Calculated properties

Ba2ZrGeO6 [#123] | rigid-ion Morse (force field) | volume per atom: 13.5 A^3/atom
SrSeS [Cmcm] | HSE06+D3 | computed lowest direct bandgap: 1.956 eV
AgCuGa2O4 [P-6m2], at 1.5 GPa | DFT-HSE06 | volume per atom: 11.4 A^3/atom
ZrN2O6F2 [#164] | TPSS (remark: doubtful: it includes the strain energy of another functional's geometry) | formation enthalpy: -0.81 eV atom⁻¹
Nb2Ru [#164] | DFT (LDA) | volume per atom: 15.8 A^3/atom
ScAu5 [P4/mmm], on the lattice of YAu5 | DFT-r2SCAN | phonon contribution to the basal-plane electrical resistivity at 300 K: 22.28 μΩ-cm | 300 K lattice-scattering resistivity along c: 25.63 μΩ-cm | dimensionless electron–phonon coupling λel-ph: 0.631 | average distance an electron travels between collisions at 300 K: 6.503 nm
Hf3ZrCN3 [#221], under biaxial strain of +1.6% in the (110) plane, other dimensions fixed | r²SCAN+SOC | computed band gap Eg: 0.00 eV
cadmium diarsenide (CdAs2) [#98] | SCAN | volume per atom: 25.2 A^3/atom